According to GGA-PBE, TiPtAl2 in Fm-3m (on the lattice of TiNiAl2) has a density of states within about 0.2 eV of the Fermi level of 0.610 states/eV per atom, a mean Fermi velocity of 3.013 10⁵ m/s, a spin polarisation near the Fermi level of 72.78 %, a shear modulus (Hill average) of 76.32 GPa, a Young's modulus (Hill average) of 201.9 GPa and an elastic constant C11 of 251.6 GPa.

At the PET-OMat-S (machine-learned potential) level, Cd2SeTe in P3m1 (-1.5% biaxial strain in the (0001) plane) shows a volume of 32.5 Å³ per atom.

At the GGA-PBEsol level, Bi1 P1 Sr3 in Pm-3m shows a bulk modulus of 33 GPa.

According to GGA-PBE, N1 Si1 Ti1 in I41md (biaxially strained by +0.8% in the (001) plane) has a density of states within about 0.2 eV of the Fermi level of 0.579 states/eV per atom, a spin polarisation near the Fermi level of 13.83 %, a largest spin moment on one atom of 0.475 μB, an energy relative to the unstrained cell of 0.791 meV/atom and a mean in-plane stress, positive in tension of 1.887 GPa.

According to GGA-PBEsol, IrPt3GeSi3 in R3 (at 4.5 GPa) has a lattice constant a of 6.815 Å, a lattice constant c of 8.511 Å, a density of 13.60 g/cm³, a mean distance to the nearest neighbour of 2.439 Å and a mean distance from the Pt site to its 13 nearest neighbours of 2.818 Å.

According to TASK, rock-salt AgCl (biaxially strained by +0.5% in the (001) plane) has a mean electron effective mass of 0.30 electron masses. In the lab, unstrained AgCl (Fm-3m) shows an electron mass of 0.43 m_e (polaron).

At the GGA-PBE level, Cu1 Hf2 Ni1 in Amm2 (biaxially strained by +1% in the (001) plane) shows a volume of 16.9 Å³ per atom.

At the GGA-PBE level, Ag3 Al2 Ni3 in R3m (at p = 20 GPa) shows a density of states within about 0.2 eV of the Fermi level of 0.473 states/eV per atom.

At the PBE+U level, AgVOF4 in P21/c shows a net magnetic moment of 0.00 μB per atom.

According to GGA-PBEsol, Al1 Mn1 Pd2 in Fm-3m (in the unit cell of MnCu2Al) has a theoretical band gap of 0.00 eV.

At the non-SCC DFTB (tight binding) level, w-BN in P63mc (-3% biaxial strain in the (10-10) plane) shows a theoretical band gap of 8.50 eV. In the lab, unstrained BN (hexagonal, P63/mmc) shows a band gap of 5.8 eV (298 K).

According to r²SCAN+SOC, Bi1 Hg1 Li2 in F-43m has a volume of 22.9 Å³ per atom.